{"formula": "amorphous SiO₂ with 4.1 OH per 100 Å² of surface", "case": "reaction O-H* + Y(MeCp)3 → O-Y(MeCp)2* + MeCpH (Y(MeCp)3 = tris(methylcyclopentadienyl)yttrium) at a full inhibitor layer of (dimethylamino)trimethylsilane (bound by SiMe3(NMe2) + H* → SiC3H9* + C2H7N; 2.8 per nm²), 1.45 nm² cell", "xc": "r²SCAN+rVV10", "remark": "not checked against measurements; a spectator ligand has slipped on or left its metal; one patch of a glass that a learned potential made; the slab has a lower form", "apparent activation energy relative to the separated reactants [eV]": 2.46, "reaction barrier from the adsorbed state [eV]": 3.23, "ETS(inhibited) − ETS(uninhibited), each at its best site [eV]": 3.33}
{"formula": "bare copper(111)", "case": "reaction [C6H6N]* + Ir(MeCp)(chd) → MeCp* + [C6H6N]Ir(chd) (Ir(MeCp)(chd) = (1,3-cyclohexadiene)(methylcyclopentadienyl)iridium) at a full inhibitor layer of aniline (bound by aniline → C6H6N* + ½ H2; 5.4 per nm²), 1.48 nm² cell", "xc": "r²SCAN+rVV10", "remark": "not checked against measurements; a surface atom is drawn up, over an unknown barrier; an inhibitor lifts off the surface, over an unknown barrier; from a constrained structure, not a true saddle", "apparent activation energy relative to the separated reactants [eV]": 3.32, "reaction barrier from the adsorbed state [eV]": 3.83}
{"formula": "TiN(111), with a full layer of O in the places of the next N, and H on one O in three, carrying the product of O-H* + Ru(dmbd)(CO)3 → O-Ru(CO)3(dmbd·H)*", "case": "reaction Ru(CO)3(dmbd·H)* + H2 → RuH(CO)3(dmbd·H)* + H* (with that H on an atom that held the fragment), 0.93 nm² cell", "xc": "optB88-vdW//r²SCAN+rVV10", "remark": "not checked against measurements", "apparent activation energy relative to the separated reactants [eV]": 0.09, "reaction energy from the separated reactants to the adsorbed products [eV]": -0.26}
{"formula": "amorphous HfO₂ with 6.7 OH per 100 Å² of surface", "case": "reaction [C5H7O2]* + Hf(MeCp)2Me2 → Me* + [C5H7O2]Hf(MeCp)2Me* (Hf(MeCp)2Me2 = dimethylbis(methylcyclopentadienyl)hafnium) at a full inhibitor layer of acetylacetone (enol) (bound by Hacac + OH* → C5H7O2* + H2O; 3.3 per nm²), less one molecule per cell,, 1.19 nm² cell", "xc": "rev-vdW-DF2//r²SCAN+rVV10", "remark": "not checked against measurements; an unconfirmed saddle; one patch of a glass that a learned potential made", "apparent activation energy relative to the separated reactants [eV]": 1.51, "reaction barrier from the adsorbed state [eV]": 2.14}
{"formula": "amorphous Si3N4 with 4.3 NH2 and 4.3 NH per nm²", "case": "reaction N-H* + CCTBA → N-Co2(CO)6(C6H10·H)* (with further changes of bonds; CCTBA = dicobalt hexacarbonyl tert-butylacetylene), 1.16 nm² cell", "xc": "optB88-vdW//r²SCAN+rVV10", "remark": "r2SCAN+rVV10 missed its lab check on barriers; a higher saddle may lie on the way; a lower path may exist; its edge-sharing tetrahedra may be unusually reactive; one patch of a glass that a learned potential made; the slab has a lower form", "apparent activation energy relative to the separated reactants [eV]": 1.11}
{"formula": "bare tungsten(110)", "case": "reaction [Cl]* + Hf(NMe2)4 → NMe2* + [Cl]Hf(NMe2)3 (Hf(NMe2)4 = tetrakis(dimethylamido)hafnium) at a full inhibitor layer of dichlorodimethylsilane (bound by SiMe2Cl2 → SiC2H6* + 2 Cl*; 2.0 per nm²), 1.48 nm² cell", "xc": "rev-vdW-DF2//r²SCAN+rVV10", "remark": "not checked against measurements; from a constrained structure, not a true saddle", "apparent activation energy relative to the separated reactants [eV]": 0.29, "reaction barrier from the adsorbed state [eV]": 0.93}
{"formula": "bare ruthenium(0001)", "case": "reaction Ru(acac)2(CO)2 → Ru(acac)(CO)2* + acac* (Ru(acac)2(CO)2 = bis(acetylacetonato)dicarbonylruthenium) at a full inhibitor layer of acetic acid (bound by AcOH → C2H3O2* + ½ H2; 7.6 per nm²), 1.57 nm² cell", "xc": "optB88-vdW//r²SCAN+rVV10", "remark": "not checked against measurements; a surface atom is drawn up, over an unknown barrier; from a constrained structure, not a true saddle", "apparent activation energy relative to the separated reactants [eV]": 6.39, "reaction barrier from the adsorbed state [eV]": 7.10, "ETS(inhibited) − ETS(uninhibited), each at its best site [eV]": 9.00}
{"formula": "bare cobalt(0001)", "case": "reaction HfCl4 → HfCl3* + Cl* at a full inhibitor layer of trimethoxy(propyl)silane (bound by Si(nPr)(OMe)3 → SiC6H15O3* + ½ H2; 1.4 per nm²), less one molecule per cell,, 1.47 nm² cell", "xc": "rev-vdW-DF2//r²SCAN+rVV10", "remark": "not checked against measurements; from a constrained structure, not a true saddle", "apparent activation energy relative to the separated reactants [eV]": -1.97, "reaction barrier from the adsorbed state [eV]": 0.14, "ETS(inhibited) − ETS(uninhibited), each at its best site [eV]": -0.23}
{"formula": "Mo(110), with half a layer of O in threefold hollows (2×1)", "case": "reaction HfCl4 → HfCl3* + Cl* at a full inhibitor layer of butanethiol (bound by BuSH → C4H9S* + ½ H2; 5.0 per nm²), less one molecule per cell,, 1.82 nm² cell", "xc": "r²SCAN+rVV10", "remark": "not checked against measurements; the inhibitors move aside, over an unknown barrier; the reference layer relaxed to a lower form; the top may be a constrained point on the way into the layer", "apparent activation energy relative to the separated reactants [eV]": -0.52}
{"formula": "amorphous WO3 with 4.1 OH per nm² (a model of tungsten's native oxide), carrying the product of O-H* + Ru(EtCp)(NC4H4) → O-Ru(EtCp)* + pyrrole", "case": "reaction Ru(EtCp)* + H2 → RuH(EtCp)* + H* (with that H on an atom that held the fragment), 1.46 nm² cell", "xc": "HSE06-D3(BJ)//r²SCAN+rVV10", "remark": "not checked against measurements; one patch of a glass that a learned potential made; the reference surface relaxed to a lower form", "apparent activation energy relative to the separated reactants [eV]": 0.93, "reaction energy from the separated reactants to the adsorbed products [eV]": 0.23}
{"formula": "disordered RuO2 layer on Ru(0001), with 3.8 OH per nm² (a model of ruthenium's native oxide)", "case": "reaction Ru(chd)(CO)3 → Ru(chd)(CO)2* + CO (Ru(chd)(CO)3 = tricarbonyl(1,3-cyclohexadiene)ruthenium), 1.57 nm² cell", "xc": "optB88-vdW//r²SCAN+rVV10", "remark": "r2SCAN+rVV10 missed its lab check on barriers; a structure isn't fully relaxed; its electronic state is in doubt; one patch of a glass that a learned potential made; other bonds change too", "apparent activation energy relative to the separated reactants [eV]": -0.18, "maximum activation energy from any minimum along the reaction path [eV]": 1.15}